First-principles data

Li₃NpO₄ (Fmmm), Ag_Li (site 1 of 3), site fraction 1/12 | LDA+U | computed ε(lowest unoccupied) − ε(highest occupied): 1.685 eV
In₇P₅Sb₂ (P1), Hᵢ⁰, 28-atom simulation cell | PBEsol+D3 | computed ε(lowest unoccupied) − ε(highest occupied): 0.000 eV
NaSc₂BiO₆ (R3), Cd_Na, site fraction 1/4 | HSE06 | computed ε(lowest unoccupied) − ε(highest occupied): 0.000 eV
triclinic La₂W₂O₉, Ba_W (5-fold site), site fraction 1/4 | r²SCAN50 | computed ε(lowest unoccupied) − ε(highest occupied): 6.596 eV | total spin magnetic moment of the cell: 4 μ_B | largest local spin magnetic moment μ_spin: 0.760 μ_B
GeSb₄Se₇ (P3̄m1), P_Se (site 1 of 4), site fraction 1/21 | HSE06 | computed ε(lowest unoccupied) − ε(highest occupied): 0.000 eV
Pb3SnS4 (R-3m), neutral Sn interstitial, 32-atom cell | HSE06 | computed ε(lowest unoccupied) − ε(highest occupied): 0.074 eV | total spin magnetic moment of the cell: 0.007 μ_B | largest local spin magnetic moment μ_spin: 0.001 μ_B
AgCr₄AlS₈ (F4̄3m), V_Cr⁰, 28-atom simulation cell | HSE06 (remark: not the ground state) | computed ε(lowest unoccupied) − ε(highest occupied): 0.595 eV | total spin magnetic moment of the cell: 18 μ_B | largest local spin magnetic moment μ_spin: 3.081 μ_B
TiAl₂Cl₈ (C2/c) | DD-PBE0 | computed ε(lowest unoccupied) − ε(highest occupied): 4.232 eV | largest local spin magnetic moment μ_spin: 1.667 μ_B
FrZnAs (P6₃/mmc), As_Zn⁰, 24-atom simulation cell | HSE06 (remark: doubtful: the moment doesn't fit the electron count, so bands are partly filled on this k-mesh) | computed ε(lowest unoccupied) − ε(highest occupied): 0.000 eV | total spin magnetic moment of the cell: 0.500 μ_B | largest local spin magnetic moment μ_spin: 0.060 μ_B
Pb₅HgTe₆ (C2/m), Br_Te (site 1 of 2), site fraction 1/24 | PBEsol | computed ε(lowest unoccupied) − ε(highest occupied): 0.000 eV
CsBeBr₃ (Cmc2₁), S_Br (next to 2 Be), site fraction 1/18 | DSH | computed ε(lowest unoccupied) − ε(highest occupied): 4.220 eV | total spin magnetic moment of the cell: 1 μ_B | largest local spin magnetic moment μ_spin: 0.528 μ_B
Ga3AlN2P2 (Amm2), B substituting for Al, 1 in 4 | LDA | computed ε(lowest unoccupied) − ε(highest occupied): 0.000 eV
Sr₃YRhO₆ (R3̄c), Eu_Y, site fraction 1/4 | HSE06 | computed ε(lowest unoccupied) − ε(highest occupied): 2.636 eV | total spin magnetic moment of the cell: 6 μ_B | largest local spin magnetic moment μ_spin: 5.969 μ_B
In₇NP₃As₃ (Imm2) | sX-LDA | computed ε(lowest unoccupied) − ε(highest occupied): 0.131 eV
TiPt3SSe7 (Cm), Sb substituting for Pt (site 3 of 3), 1 in 6 | AK13 | computed ε(lowest unoccupied) − ε(highest occupied): 0.000 eV
ordered Ta₀.₂₅Nb₀.₇₅P (Cm), Ti_Nb (site 3 of 3), with 16.7% titanium | mBJ | computed ε(lowest unoccupied) − ε(highest occupied): 0.000 eV
InGa₂As₃ (C222₁) | AM05 | computed ε(lowest unoccupied) − ε(highest occupied): 0.086 eV
Sc2MnTeO8 (Cmmm), neutral Sc vacancy, 24-atom cell | HSE06 | computed ε(lowest unoccupied) − ε(highest occupied): 0.564 eV | total spin magnetic moment of the cell: 3 μ_B | largest local spin magnetic moment μ_spin: 2.652 μ_B
Al₃PAsSb (C222₁), Pᵢ⁰, 24-atom simulation cell | HSE06 | computed ε(lowest unoccupied) − ε(highest occupied): 0.000 eV
W₂Mo₂STe₇ (P3m1), Sn_W (next to 6 Te), site fraction 1/6 | HISS | computed ε(lowest unoccupied) − ε(highest occupied): 0.000 eV
Cd₃Zn₅Se₄Te₄ (R3m), Br_Se (site 2 of 4), with 25% bromine | PBEsol+U | computed ε(lowest unoccupied) − ε(highest occupied): 0.000 eV
Sc₆Cu₂O (P2₁/c), Hᵢ⁰, 36-atom simulation cell | N12 | computed ε(lowest unoccupied) − ε(highest occupied): 0.000 eV
CrPO₄F (C2/c) | HSEsol | computed ε(lowest unoccupied) − ε(highest occupied): 1.351 eV | largest local spin magnetic moment μ_spin: 1.828 μ_B
CsFeS2O8 (P-3), N substituting for O (2-fold site), 4.17% N | r2SCAN (remark: not the ground state; doubtful) | computed ε(lowest unoccupied) − ε(highest occupied): 1.191 eV
TiSn₂PtSe₈ (P3m1), V_Se⁰ (site 7 of 8), 36-atom simulation cell | r²SCAN+rVV10 | computed ε(lowest unoccupied) − ε(highest occupied): 0.113 eV
Cs4KLiFe2F12 (R-3m), Mn substituting for Fe, 1 in 4 | DSH | computed ε(lowest unoccupied) − ε(highest occupied): 8.914 eV | total spin magnetic moment of the cell: 19 μ_B | largest local spin magnetic moment μ_spin: 4.458 μ_B
In₃GaAlSb₅ (Imm2), V_Sb⁰ (site 4 of 5), 30-atom simulation cell | PBEsol | computed ε(lowest unoccupied) − ε(highest occupied): 0.000 eV | computed widest gap in the density of states around E_F: 0.209 eV
TiSe5 (Cmcm), Bi substituting for Se (3-fold site), 10% Bi | vdW-DF3-opt1 | computed ε(lowest unoccupied) − ε(highest occupied): 0.000 eV
Mo₃VSeTe₇ (P3m1), As_Te (site 6 of 7), site fraction 1/21 | LDA (remark: doubtful: the moment doesn't fit the electron count, so bands are partly filled on this k-mesh) | computed ε(lowest unoccupied) − ε(highest occupied): 0.000 eV
delafossite copper aluminum oxide (R3̄m), Re_Cu, site fraction 1/16 | HSE06 | computed ε(lowest unoccupied) − ε(highest occupied): 0.780 eV | total spin magnetic moment of the cell: 4 μ_B | largest local spin magnetic moment μ_spin: 2.130 μ_B
NaZnP (P6₃/mmc), Ga_Zn, site fraction 1/8 | DD-RSH-CAM | computed ε(lowest unoccupied) − ε(highest occupied): 0.000 eV
Ga4AlP2Sb3 (R3m) | r2SCAN | computed ε(lowest unoccupied) − ε(highest occupied): 0.000 eV